{"formula": "P4N6O", "sg": "Pnnm", "xc": "HSE06", "remark": "doubtful", "hole effective mass (harmonic mean over directions) [m_e]": 2.174}
{"formula": "C4H12Si", "sg": "Pnma", "xc": "r2SCAN+D3(BJ)", "hole effective mass (harmonic mean over directions) [m_e]": 2.163}
{"formula": "Cu4Zn2SiGeS8", "sg": "C2", "case": "[010] axis strained by +3%, remaining dimensions unchanged", "xc": "PBEsol", "hole effective mass (harmonic mean over directions) [m_e]": 0.567, "E_strain [meV per atom]": 5.456, "uniaxial stress σ (positive in tension) [GPa]": 3.388}
{"formula": "Gd2CN2O2", "sg": "P-3m1", "case": "+1.5% biaxial strain parallel to (0001), zero out-of-plane strain", "xc": "r²SCAN", "hole effective mass (harmonic mean over directions) [m_e]": 2.917, "highest spin moment of any atom [μ_B]": 6.924, "E_strain [meV per atom]": 5.327, "average in-plane stress (tensile positive) [GPa]": 3.774}
{"formula": "HfZrMo4O16", "sg": "C2/m", "case": "uniaxially strained by +2% along [100]", "xc": "PBEsol", "remark": "doubtful", "hole effective mass (harmonic mean over directions) [m_e]": 2.468}
{"formula": "GaAl4P4As", "sg": "R3m", "case": "+2.4% shear strain between [0001] and [11-20]", "xc": "r²SCAN", "hole effective mass (harmonic mean over directions) [m_e]": 0.352, "median of the optical transition energies [eV]": 5.093, "E_strain [meV per atom]": 1.710, "τ [GPa]": 1.091}
{"formula": "SnGe5SeTe5", "sg": "Cm", "case": "uniaxially strained by +1.5% along [001]", "xc": "r²SCAN", "hole effective mass (harmonic mean over directions) [m_e]": 0.305, "E_strain [meV per atom]": 1.066, "uniaxial stress σ (positive in tension) [GPa]": 0.795}
{"formula": "Hg2Zn5S7", "sg": "I-4m2", "case": "-2% (001) biaxial strain", "xc": "r²SCAN", "hole effective mass (harmonic mean over directions) [m_e]": 0.421, "E_strain [meV per atom]": 4.186, "average in-plane stress (tensile positive) [GPa]": -1.611}
{"formula": "CsCrTe2", "sg": "R3m", "xc": "SCAN", "hole effective mass (harmonic mean over directions) [m_e]": 0.604, "highest spin moment of any atom [μ_B]": 3.067}
{"formula": "InBr", "sg": "Pm-3m", "xc": "GLLB-SC", "hole effective mass (harmonic mean over directions) [m_e]": 0.314}
{"formula": "Ga4Al2P3As3", "sg": "Pm", "case": "uniaxially strained by +1.2% along [100]", "xc": "r2SCAN+D3(BJ)", "hole effective mass (harmonic mean over directions) [m_e]": 0.216}
{"formula": "TeBr", "sg": "P-1", "case": "fixed TeI cell", "xc": "r2SCAN+SOC", "hole effective mass (harmonic mean over directions) [m_e]": 2.466}
{"formula": "CaC4O4", "sg": "I41/amd", "case": "uniaxially strained by -1.6% along [100]", "xc": "LAK", "remark": "doubtful", "hole effective mass (harmonic mean over directions) [m_e]": 3.083}
{"formula": "Bi2MoO6", "sg": "I-42m", "xc": "PBEsol", "remark": "doubtful", "hole effective mass (harmonic mean over directions) [m_e]": 3.142}
{"formula": "V2WO8", "sg": "Cmm2", "xc": "r²SCAN", "hole effective mass (harmonic mean over directions) [m_e]": 1.858}
{"formula": "Ba2SrZr2TiO9", "sg": "P-3m1", "case": "fixed Ba2SrZr2PbO9 cell", "xc": "r²SCAN", "remark": "doubtful", "hole effective mass (harmonic mean over directions) [m_e]": 1.324}
{"formula": "α-Si3N4", "xc": "GFN1-xTB (tight binding)", "remark": "doubtful", "hole effective mass (harmonic mean over directions) [m_e]": 2.492}
{"formula": "Ba2AlNbO6", "sg": "Fm-3m", "xc": "HSE06", "remark": "doubtful", "hole effective mass (harmonic mean over directions) [m_e]": 1.179}
{"formula": "Ag2HgGeS2Te2", "sg": "Aem2", "xc": "r²SCAN", "remark": "doubtful", "hole effective mass (harmonic mean over directions) [m_e]": 0.836}
{"formula": "Ba2Mg2As2O", "sg": "I4/mmm", "xc": "MS-PBEl", "hole effective mass (harmonic mean over directions) [m_e]": 0.502}
{"formula": "C10H12O8", "sg": "P-1", "case": "at 4 gigapascals", "xc": "r2SCAN+D3(BJ)", "hole effective mass (harmonic mean over directions) [m_e]": 3.419}
{"formula": "Na5NpO6", "sg": "C2/m", "case": "+2.25% (100) biaxial strain", "xc": "r²SCAN", "hole effective mass (harmonic mean over directions) [m_e]": 3.283, "E_strain [meV per atom]": 4.973, "average in-plane stress (tensile positive) [GPa]": 2.656}
{"formula": "In3GaSe3S", "sg": "R3m", "xc": "vdW-DF2", "hole effective mass (harmonic mean over directions) [m_e]": 0.136}
{"formula": "ZrICl", "sg": "P1", "case": "P1 order", "xc": "r2SCAN+D3(BJ)", "hole effective mass (harmonic mean over directions) [m_e]": 0.985, "energy relative to the ordered C2/m structure [meV per atom]": 36.58}